DFT results

When solute Zr atoms in hexagonal vanadium nitride (VN) (space group P-6m2, hexagonal) (rich limits set by the pure elements or spontaneous vacancies, ignoring other compounds) is calculated with PBEsol on r²SCAN geometries (remark: the same calculation in r2SCAN missed its lab check; this route is in doubt), the equilibrium activation energy of diffusion by V vacancies, from its most stable site (V-rich) is 6.80 eV and the equilibrium activation energy of diffusion by V vacancies, from its most stable site (N-rich) is 4.04 eV. We ran PBEsol on r²SCAN geometries on solute Ti atoms in trigonal divanadium nitride (V2N) (space group P-31m, trigonal) (rich limits set by the pure elements or spontaneous vacancies, ignoring other compounds) (remark: the same calculation in r2SCAN missed its lab check; this route is in doubt) and found that its equilibrium activation energy of diffusion by V vacancies, from its most stable site (V-rich) is 5.65 eV and its equilibrium activation energy of diffusion by V vacancies, from its most stable site (N-rich) is 3.96 eV.